Computed values

N dangling bond (backed by two Si) with added F near the interface of nitrided SiO2 on Si0.75Ge0.25(110) strained to Si, Si0.75Ge0.25 side of interface 2, d = 0.2 Å
functional: DFT-r2SCAN
remark: one site in one model; the defect moves or rebonds away from this site; the site was built around H, so may be tight; a lower structure may be missing; not checked against measurements
final-minus-initial energy of the passivation reaction, exchanging atoms with molecular F2, at E_F = E_v + E_g/2 of Si0.75Ge0.25: -0.28 eV
passivation energy using HF, liberating 1/2 H2, negative when exothermic, with E_F at gap centre of Si0.75Ge0.25: 2.54 eV

F-decorated N dangling bond with two Si neighbours near the interface of Si3N4 on the polar surfaces of Al0.25Ga0.75N, 4.6 Å into amorphous Si3N4 from interface 2 (N face, (000-1), of Al0.25Ga0.75N)
functional: HISS
remark: one site in one model; the site was built around H, so may be tight; a lower structure may be missing; the passivant doesn't stay bonded at the defect; the defect moves or rebonds away from this site; not checked against measurements
final-minus-initial energy of the passivation reaction, exchanging atoms with molecular F2, at E_F = E_v + E_g/2 of Al0.25Ga0.75N: -1.46 eV
passivation energy using HF, liberating 1/2 H2, negative when exothermic, with E_F at gap centre of Al0.25Ga0.75N: 1.58 eV